Simulation summary

With HSE06, we obtain for Ga on Al's site in ScAl7N8 in Cm (an ordered alloy, on the 2a site with 4 N neighbours at a mean 1.91 Å) (remark: this charge state isn't settled) a distance from the Ga atom to its nearest neighbour, N (charge +1) of 1.92 Å, a displacement of the Ga atom from the lattice site (charge +1) of 0.06 Å, a distance from the Ga atom to its nearest neighbour, N (charge 0) of 1.92 Å and a displacement of the Ga atom from the lattice site (charge 0) of 0.01 Å.